formula, symmetry, case, method, formation energy [eV/atom], measured
TmPt5, Cmmm, -, r2SCAN, -0.8, -
Mg36TcIr17, P4/mmm, no spin, r2SCAN, -0.3, -
CaSc2S4, Pnma, -, r2SCAN, -2.3, -
NiPt8, I4/mmm, -, r2SCAN, 0.0, -
wolframite-type ScNbO4, P2/c, -, r²SCAN+rVV10, -3.4, -
TlLaP2S6, P21/c, -, r2SCAN, -1.0, -
CuGeAsSe, Pca21, -, r2SCAN, -0.2, -
BaNi2Cu3, Cmcm, -, r2SCAN, 0.0, -
Bi8Te3, R-3m, -, r²SCAN+D4, -0.1, -
Ga3AlP4, I-42m, -, r2SCAN, -0.6, -
TaPd12Sn3, Im-3m, -, r2SCAN, -0.5, -
Y2CoNi5, R3m, -, r2SCAN, -0.3, -
Sc2CS, R-3m, -, HSE06, -1.5, -
Na2Pb3S4, C2/m, -, HSE06+D3, -0.8, -
tantalum nitride (TaN), Fm-3m, no spin, r2SCAN, -1.0, TaN (phase not stated): formation enthalpy = -252.3 kJ/mol (298 K)
Ga15AlAs12P4, R3m, -, r²SCANh, -0.5, -
CaYNi2Ge2, P-3m1, -, PBEsol, -0.7, -
MgZr2S4, Cmmm, -, r2SCAN, -1.7, -
CrIrO4, I41md, -, r2SCAN, -1.6, -
V2Rh5Ge, Cmmm, -, r2SCAN, -0.5, -
WBe16Sn7Ge8As32, P-4, -, r2SCAN, -0.2, -
La7BiTa8O8N16, Fmm2, no spin, HSE06, -1.9, -
sodium peroxide (Na2O2), P-62m, -, HSE06, -1.1, "formation enthalpy = -513.2 kJ/mol (hexagonal, 298 K)"
Ag2Cr3TaS8, R-3m, -, r2SCAN, -0.9, -